Calculated properties

vdW-DF-cx gives BaPdAgBi2 (space group P4/nmm) a density of states within about 0.4 eV of the Fermi level of 0.382 states/eV per atom.

r²SCAN+SOC predicts that BaCa2Zn2In2 (space group R-3m) has a density of states within about 0.4 eV of the Fermi level of 0.433 states/eV per atom.

HSE06 hybrid DFT gives NdYGa4Sb2 (space group P4/mmm) (1:1 superlattice) a density of states within about 0.4 eV of the Fermi level of 0.304 states/eV per atom, a spin polarisation near the Fermi level of 1.50 % and a largest spin moment on one atom of 2.852 μB.

r²SCAN+SOC gives CuAuSn (space group I4/mmm) a density of states within about 0.4 eV of the Fermi level of 0.295 states/eV per atom.

HISS predicts that ordered Hf0.5Ti0.5V3 (space group P4mm) (1:1 superlattice) (remark: doubtful: it relaxed to a cell whose proportions differ from the given one's by over 8%) has a density of states within about 0.4 eV of the Fermi level of 0.904 states/eV per atom.

v2-sregTM predicts that Zr6CdIn (space group Pm-3) (1:1 superlattice) (remark: doubtful: the average over energy may be far from the value at the Fermi level itself, and can even change the other way) has a density of states within about 0.4 eV of the Fermi level of 0.985 states/eV per atom.

DFT (PBEsol) gives ZrIn3 (space group I4/mmm) a density of states within about 0.4 eV of the Fermi level of 0.299 states/eV per atom.

AM05 gives W3Sn (space group Pm-3n) a density of states within about 0.4 eV of the Fermi level of 0.500 states/eV per atom.

OFR2 predicts that W2Co5Ir5 (space group Pmmm) (1:1 superlattice) has a density of states within about 0.4 eV of the Fermi level of 0.960 states/eV per atom, a spin polarisation near the Fermi level of -1.32 % and a largest spin moment on one atom of 0.694 μB.

HSE06 hybrid DFT predicts that Ba2Sr2Hg3Ga (space group Pm) (2:2 superlattice) has a density of states within about 0.4 eV of the Fermi level of 0.708 states/eV per atom.

DFT (PBEsol) predicts that NiSnN2 (space group I-42d) has a density of states within about 0.4 eV of the Fermi level of 0.656 states/eV per atom.

r2SCAN meta-GGA gives MoPt3 (space group Pm-3m) a density of states within about 0.4 eV of the Fermi level of 0.763 states/eV per atom, a spin polarisation near the Fermi level of 51.33 % and a largest spin moment on one atom of 1.641 μB.

mBEEF gives PdPtIn3Ga (space group Cmme) (1:1 superlattice) (remark: doubtful) a density of states within about 0.4 eV of the Fermi level of 0.340 states/eV per atom.

HSE06 hybrid DFT predicts that Zr3Ta3AlIr (space group R3) (1:1 superlattice) has a density of states within about 0.4 eV of the Fermi level of 0.451 states/eV per atom.

DFT-LDA predicts that Ti2CuAl3 (space group P-6m2) has a density of states within about 0.4 eV of the Fermi level of 0.524 states/eV per atom.

r2SCAN meta-GGA predicts that VZnAlGa (space group Pmm2) (4:4 superlattice) has a density of states within about 0.4 eV of the Fermi level of 0.522 states/eV per atom.